First-principles data

| Compound | Space group | System | Functional | Shear modulus [GPa] | Young's modulus [GPa] |
|---|---|---|---|---|---|
| Fe5Ga2Si | I4/mmm, no. 139 | - | DFT-r2SCAN | 73 | 190 |
| TaFeSi | Pnma, no. 62 | without spin polarization | DFT-r2SCAN | 139 | 352 |
| Fe2GaCrO6 | Cm, no. 8 | - | r2SCAN+U | 70 | 185 |
| Ba2RhO5 | Pnma, no. 62 | - | DFT-r2SCAN | 45 | 116 |
| TiW3 | Fm-3m, no. 225 | - | DFT-r2SCAN | 89 | 241 |
| NaCr5C9Se8 | C2/m, no. 12 | - | DFT-PBEsol | 31 | 76 |
| CrTeI | F-43m | - | r2SCAN+rVV10 | 17 | 42 |
| AuZn | P213, no. 198 | - | DFT-r2SCAN | 23.6 | 66.8 |